Calculated properties

ZrBrCl (space group P4/nmm), (100) face, d_slab = 4.6 Å by GGA-PBE => average nearest-neighbor distance 2.523 Å, film thickness t from the outermost nuclear positions 3.824 Å, minimum atomic pair distance r_min 2.431 Å
MoVN2 (space group P-3m1), (10-10) face, d_slab = 9.7 Å by GGA-PBE => average nearest-neighbor distance 2.042 Å, film thickness t from the outermost nuclear positions 8.555 Å, minimum atomic pair distance r_min 1.955 Å
ScGaO3 (space group Pnma), (001) surface, 10.0 Å film by r²SCAN => average nearest-neighbor distance 1.975 Å, film thickness t from the outermost nuclear positions 9.139 Å, minimum atomic pair distance r_min 1.915 Å
PdNiGeSi (space group Pmc21), (010) surface, 12.1 Å film by GGA-PBE => average nearest-neighbor distance 2.374 Å, film thickness t from the outermost nuclear positions 10.79 Å, minimum atomic pair distance r_min 2.341 Å
ordered Mg0.5Zn0.5O (space group R3m), (11-20) face, d_slab = 4.9 Å by GGA-PBEsol => average nearest-neighbor distance 1.887 Å, film thickness t from the outermost nuclear positions 3.236 Å, minimum atomic pair distance r_min 1.843 Å
ordered In0.6Al0.2Ga0.2P (space group Cm), (010) face, d_slab = 8.1 Å by GGA-PBEsol => average nearest-neighbor distance 2.401 Å, film thickness t from the outermost nuclear positions 6.557 Å, minimum atomic pair distance r_min 2.322 Å
Pd2CaSi2 (space group I4/mmm), (100) face, d_slab = 8.3 Å by GGA-PBEsol => average nearest-neighbor distance 2.517 Å, film thickness t from the outermost nuclear positions 6.456 Å, minimum atomic pair distance r_min 2.366 Å
CaF2-type CoSi2, (110) face, d_slab = 9.4 Å by GGA-PBEsol => average nearest-neighbor distance 2.293 Å, film thickness t from the outermost nuclear positions 7.545 Å, minimum atomic pair distance r_min 2.287 Å
MgHg2 (space group I4/mmm), (001) surface, 8.8 Å film by GGA-PBEsol => average nearest-neighbor distance 3.001 Å, film thickness t from the outermost nuclear positions 7.508 Å, minimum atomic pair distance r_min 2.992 Å
ordered MgS0.25Se0.75 (space group R3m), (11-20) face, d_slab = 6.2 Å by LDA => average nearest-neighbor distance 2.449 Å, film thickness t from the outermost nuclear positions 4.449 Å, minimum atomic pair distance r_min 2.345 Å
SnS2 (space group I-42d), (110) face, d_slab = 15.2 Å by GGA-PBE => average nearest-neighbor distance 2.392 Å, film thickness t from the outermost nuclear positions 14.88 Å, minimum atomic pair distance r_min 2.228 Å
ordered CuIn0.5Al1.5 (space group Fmm2), (110) face, d_slab = 6.5 Å by GGA-PBEsol => average nearest-neighbor distance 2.536 Å, film thickness t from the outermost nuclear positions 5.219 Å, minimum atomic pair distance r_min 2.452 Å
Sn3SSe5 (space group Cm), nanosheet, 2 layers thick by r2SCAN+D3(BJ) => average nearest-neighbor distance 2.665 Å, thickness between the outermost atoms 9.402 Å, avg. interlayer spacing 6.212 Å
ZrN (space group P6_3/mmc), (10-10) face, d_slab = 8.2 Å by GGA-PBEsol => average nearest-neighbor distance 2.230 Å, film thickness t from the outermost nuclear positions 6.700 Å, minimum atomic pair distance r_min 2.170 Å
ordered Mg0.5Cd0.5Te (space group P3m1), (11-20) face, d_slab = 6.9 Å by r²SCAN => average nearest-neighbor distance 2.759 Å, film thickness t from the outermost nuclear positions 5.011 Å, minimum atomic pair distance r_min 2.721 Å
EuGe2-type CaSi2, (11-20) face, d_slab = 7.7 Å by GGA-PBEsol => average nearest-neighbor distance 2.631 Å, film thickness t from the outermost nuclear positions 6.317 Å, minimum atomic pair distance r_min 2.315 Å